Compound & Space group & Theory & Remark & Result \\
\hline
CuCd2InS4 & I-42m & GGA-PBEsol & doubtful: the gap is so narrow that the bands may be inverted & hole mass (harmonic mean over directions) 0.192 m_e \\
BiLaO$_{6}$Pt & #149 & GGA-PBEsol & doubtful & hole mass (harmonic mean over directions) 1.890 m_e \\
CsRbS & F-43m & r2SCAN meta-GGA & doubtful & hole mass (harmonic mean over directions) 2.450 m_e \\
InLi$_{2}$NaP$_{2}$ & #164 & mBJ & doubtful & hole mass (harmonic mean over directions) 0.921 m_e \\
FrCsPtH2 & Cmcm & GGA-PBEsol & doubtful & hole mass (harmonic mean over directions) 1.006 m_e \\
In2Ge2S7 & C2/m & r2SCAN meta-GGA & doubtful: it relaxed to a cell whose proportions differ from the given one's by over 8% & hole mass (harmonic mean over directions) 0.213 m_e \\
AlO$_{8}$ScTa$_{2}$ & #44 & GGA-PBEsol & - & hole mass (harmonic mean over directions) 2.067 m_e; shear modulus (Hill average) 105.9 GPa; Young's modulus (Hill average) 273.4 GPa; Poisson's ratio (Hill average) 0.290; longitudinal speed of sound in a polycrystal 7.149 km/s \\
O$_{6}$PbSr$_{2}$Zr & #6 & HSE06 hybrid DFT & doubtful & hole mass (harmonic mean over directions) 1.849 m_e \\
BiHgKSr & #216 & r2SCAN meta-GGA & - & hole mass (harmonic mean over directions) 0.358 m_e \\
B$_{2}$NP & #31 & LDA (VWN) & doubtful: the gap is so narrow that the bands may be inverted & hole mass (harmonic mean over directions) 0.379 m_e \\
AlNaO$_{6}$PbSn & #146 & TASK & doubtful & hole mass (harmonic mean over directions) 3.543 m_e \\
ordered Mg$_{0.25}$Hg$_{0.25}$Zn$_{0.5}$Se & #121 & MS0 & - & hole mass (harmonic mean over directions) 0.312 m_e \\
Cl$_{2}$GaI$_{3}$Na$_{4}$ & #8 & GGA-PBEsol & - & hole mass (harmonic mean over directions) 2.113 m_e; shear modulus (Hill average) 9.90 GPa; Young's modulus (Hill average) 25.36 GPa; highest zone-centre vibration of the computed cell 172.6 cm⁻¹; energy of mixing from Na4GaI5 and Na4GaCl5 in the C2/m structure 24.55 meV/atom; Poisson's ratio (Hill average) 0.281 \\
Mg$_{3}$SeTe$_{2}$ & #71 & GGA-PBEsol & - & hole mass (harmonic mean over directions) 0.482 m_e; shear modulus (Hill average) 35.66 GPa; Young's modulus (Hill average) 87.73 GPa; Poisson's ratio (Hill average) 0.230; longitudinal speed of sound in a polycrystal 4.645 km/s \\
Ga$_{2}$Mg$_{3}$O$_{6}$ & #160 & WC & - & hole mass (harmonic mean over directions) 2.422 m_e \\
GeMgO$_{8}$P$_{2}$ & #12 & r2SCAN+rVV10 & doubtful & hole mass (harmonic mean over directions) 1.816 m_e \\
La2SeO5 & Aem2 & r2SCAN+rVV10 & doubtful & hole mass (harmonic mean over directions) 5.703 m_e \\
Lu2Sc2InN5 & R3m & r2SCAN meta-GGA & - & hole mass (harmonic mean over directions) 0.429 m_e \\
AgCs$_{2}$H$_{6}$Rh & #164 & r2SCAN meta-GGA & - & hole mass (harmonic mean over directions) 1.768 m_e \\
Cs2Na2MgZnO4 & C2 & GGA-PBEsol & doubtful & hole mass (harmonic mean over directions) 1.936 m_e \\
Ca$_{2}$NbO$_{6}$Sc & #148 & mBJ & doubtful & hole mass (harmonic mean over directions) 3.652 m_e \\
PbSn$_{4}$Te$_{5}$ & #79 & MVS & - & hole mass (harmonic mean over directions) 0.035 m_e \\
ordered YIn$_{0.5}$Ga$_{0.5}$N$_{2}$ & #38 & r2SCAN+D3(BJ) & - & hole mass (harmonic mean over directions) 1.689 m_e; highest zone-centre vibration of the computed cell 603.8 cm⁻¹ \\
ordered Al$_{0.5}$Ga$_{1.5}$Te$_{3}$ & #1 & GGA-PBEsol & - & hole mass (harmonic mean over directions) 0.276 m_e; shear modulus (Hill average) 17.61 GPa; Young's modulus (Hill average) 43.37 GPa; Poisson's ratio (Hill average) 0.232; longitudinal speed of sound in a polycrystal 3.056 km/s \\